Computed values

Crystal, System, Method, Count of tail torsion angles in the gauche state [per cell], Average number of bonds to the surface [per molecule], Mean bond length between adsorbate S and surface Mo [Å]
clean molybdenum (110) surface, "ordered monolayer of the thiol C12H26S (R-SH → RS* + ½ H2, R = dodecyl), 4.77 molecules per square nanometre, with 1 in the computational cell", rev-vdW-DF2, 0, 3, 2.47